How well do first-principles methods describe Nd3CuSiS7 (P63)?

Density
- expt.: 4.901 g/cm³ (hexagonal, calculated from X-ray cell)
- calculated, r²SCAN+rVV10: 4.85 g/cm³
- calculated, r2SCAN meta-GGA: 4.78 g/cm³